First-principles data

[optPBE-vdW] tetragonal V2ZnO4 (I41/amd), point defect Bi_V, 1 in 8 (remark: doubtful: it includes the strain energy of another functional's geometry): substitution energy E_sub = 4.8 eV
[DFT (r2SCAN)] monoclinic ordered Sc0.875Al0.125N (P2/m), point defect O_N (site 3 of 4), 1 in 16: substitution energy E_sub = -3.1 eV
[optB86b-vdW] hexagonal LiKSO4 (P63), point defect Cl_O (2-fold site), 1 in 24 (remark: doubtful: it includes the strain energy of another functional's geometry): substitution energy E_sub = 3.1 eV
[DFT (r2SCAN)] tetragonal ordered ZnSn0.5Si0.5As2 (I-4), point defect Cu_Zn (site 1 of 2), 1 in 8 (remark: doubtful): substitution energy E_sub = 1.0 eV
[hybrid DFT (HSE06)] hexagonal VB2, point defect Hf_V, 1 in 8: substitution energy E_sub = 0.2 eV
[hybrid DFT (HSE06)] tetragonal ordered PtS0.5Se0.5 (P-4m2), point defect Cl_S, 1 in 8 (remark: doubtful: it includes the strain energy of another functional's geometry): substitution energy E_sub = 1.9 eV
[r2SCAN+SOC] tetragonal PdMoHf4 (P4/mmm), point defect Ta_Hf (next to 9 Hf, 1 Mo and 4 Pd), 1 in 16 (remark: doubtful: it includes the strain energy of another functional's geometry): substitution energy E_sub = 0.5 eV
[DFT (r2SCAN)] Ni2AgIn (P-6m2), Hg substituting for Ag (site 2 of 3), 1 in 9: substitution energy E_sub = -0.5 eV